First-principles data

* Mg2ZnSnSe4 (I-42m): HSE06 (remark: doubtful: the cell and its end members may not have kept one structure) mixing enthalpy with respect to I-42m Zn3SnSe4 and I-42m Mg3SnSe4 -5.556 meV per atom